Computed values

BaGd2Te4 in Pnma, at T = 300 K | r²SCAN+rVV10 | 50% quantile of the κ_L-weighted phonon frequency distribution: 31 1/cm | 90% quantile of the κ_L-weighted phonon frequency distribution: 81 1/cm